First-principles data

Formula & Space group & Theory & Result \\
\hline
VMnCsF6 & Imma & r2SCAN+U & formation energy -3.15 eV per atom \\
1T-Gd2CBr2 & - & r2SCAN+rVV10 & largest atomic moment 6.95 μB; magnetisation 1.34 T; lead of parallel spins over the best other order 0.0 meV per magnetic atom \\
Ag2PdBr6 & I4/m & HSEsol & theoretical least direct gap 1.36 eV; density 5.53 g/cm³; energy above competing phases 45 meV/atom \\
ReSrO2F2 & Pc & DFT (r2SCAN) & formation energy -2.59 eV per atom \\
Ba2LaBiO6 & Fm-3m & PET-MAD, harmonic (on a structure that the potential relaxed and DFT didn't) & lowest optical phonon at Γ (negative if imaginary) by a learned potential -150 cm⁻¹; highest phonon at Γ without the LO shift by a learned potential 685 cm⁻¹; lowest phonon among the waves that double the cell (negative if imaginary) by a learned potential -134 cm⁻¹; most imaginary phonon (negative, or 0 if there is none) by a learned potential -150 cm⁻¹; top of the phonon spectrum by a learned potential 696 cm⁻¹; frequency of the octahedra's tilt (negative if imaginary) by a learned potential -150 cm⁻¹ \\
B3PO3 & Amm2 & DFT (r2SCAN) & volume 11.8 Å³ per atom \\
V2ClF5 & C2/m & r2SCAN+rVV10 & net magnetic moment 0.00 μB per atom \\
FeSbO4 (ferric antimonate) & Pnc2 & r2SCAN+rVV10 & volume 10.8 Å³ per atom \\